DFT results

RPBE at r2SCAN's lattice gives the N_O–Y_Hf center in ordered Hf₀.₅Zr₀.₅O₂ [Pc] (C1-symmetry defect of charge +3 at a 3-fold coordinated oxygen site, polar orthorhombic structure with alternating (001) layers of hafnium and zirconium) a mean N–O distance (defect N to 2 O neighbours) of 1.361 Å.